Computed values

HSE06 on r²SCAN geometries run on silicon (Si) (Fd-3m, cubic), Ni_Si at the 90° Shockley partial, Burgers vector 1/6⟨112⟩, line along ⟨110⟩, glide plane (111), core structure: glide set, with the single-period reconstruction, one defect per 15.4 Å of line (remark: not checked against measurements) finished: thermodynamically stable defect charge state at the core, midgap Fermi level = 0.00 e, equilibrium charge state q in the bulk for EF = E_VBM + Eg/2 = -1 e, (0/-1) transition level above the bulk valence band maximum for the defect at the dislocation core = 0.72 eV, +1/0 charge-state transition energy in the bulk crystal, away from the dislocation, referenced to the bulk valence band edge = 0.12 eV, 0/-1 charge-state transition energy in the bulk crystal, away from the dislocation, referenced to the bulk valence band edge = 0.57 eV, -1/-2 charge-state transition energy in the bulk crystal, away from the dislocation, referenced to the bulk valence band edge = 1.09 eV